BaMn2Si2 (I4/mmm) | PBEsol+DMFT | largest persistent d-electron local moment in the paramagnet: 2.126 Bohr magnetons | maximum equal-time d-shell moment: 2.732 Bohr magnetons
rhombohedral GaRhRuMn (R3m), 6 GPa | PBEsol+DMFT | calculated band gap: 0.00 eV